At the LAK level, ZrSe (P4/nmm) shows an electronic DOS in a window of about ±0.4 eV centered on the Fermi energy of 0.547 states/eV per atom.
At the MACE-MPA-0 (machine-learned potential) level, In₂Al₃GaAs₄Sb₂ (Cm) shows a vL (polycrystal) of 4.282 km/s, a shear sound speed (polycrystalline) of 2.267 km/s and a ΘD (elastic) of 250.3 K.
According to PET-OMAD-S (machine-learned potential), IrSbTe (P2₁3) (remark: without LO-TO splitting) has a highest phonon wavenumber at q = 0 (without LO–TO splitting) of 199 cm-1.
According to r2SCAN+rVV10, Mg₃Au₂Ag (P4/mmm) (cell parameters taken from Mg₃Ir₂Ag) has an electronic DOS in a window of about ±0.2 eV centered on the Fermi energy of 0.238 states/eV per atom.